{"formula": "Hf5ZrRu6", "sg": "Cmmm", "case": "(010) surface plane, thickness t = 13.6 Å", "xc": "optB88-vdW", "remark": "doubtful: it includes the strain energy of another functional's geometry", "surface energy σ [J/m²]": 2.48}
{"formula": "SrMg2Rh2", "sg": "P4/mbm", "case": "(100) surface, 3.9 Å film", "xc": "PET-MAD-S 1.6 (machine-learned potential)", "surface energy σ [J/m²]": 1.17}
{"formula": "IrRhZnSn", "sg": "F-43m", "case": "(110) surface plane, thickness t = 4.4 Å", "xc": "MACE-MPA-0 (machine-learned potential)", "surface energy σ [J/m²]": 1.24}
{"formula": "NiAgAl3", "sg": "R3m", "case": "(11-20) surface, 8.5 Å film", "xc": "EAM (force field)", "surface energy σ [J/m²]": 1.13}
{"formula": "Nb2RuTe4", "sg": "C2/m", "case": "(110) surface plane, thickness t = 10.6 Å", "xc": "r²SCAN", "surface energy σ [J/m²]": 0.67}
{"formula": "Rb2NbO3F", "sg": "I4mm", "case": "(100) surface plane, thickness t = 10.0 Å", "xc": "r2SCAN+D3(BJ)", "surface energy σ [J/m²]": 0.82}
{"formula": "Rb2MgFeH6", "sg": "P-3m1", "case": "(11-20) surface plane, thickness t = 11.9 Å", "xc": "GGA-PBEsol", "surface energy σ [J/m²]": 0.32}
{"formula": "MgZn3O4", "sg": "I4/mmm", "case": "(100) surface plane, thickness t = 10.6 Å", "xc": "MACE-MPA-0 (machine-learned potential)", "surface energy σ [J/m²]": 0.68}
{"formula": "Mg2Cd2S3Te", "sg": "R3m", "case": "(11-20) surface plane, thickness t = 4.2 Å", "xc": "r²SCAN", "surface energy σ [J/m²]": 0.36}
{"formula": "Cd5SeTe4", "sg": "I-4m2", "case": "(100) surface plane, thickness t = 9.1 Å", "xc": "MACE-MPA-0 (machine-learned potential)", "surface energy σ [J/m²]": 0.17}
{"formula": "Mg2Zn2S3Te", "sg": "Cm", "case": "(010) surface plane, thickness t = 6.0 Å", "xc": "HSE", "surface energy σ [J/m²]": 0.41}
{"formula": "CsGaBr4", "sg": "Pnma", "case": "(100) surface plane, thickness t = 12.2 Å", "xc": "GGA-PBEsol", "surface energy σ [J/m²]": 0.06}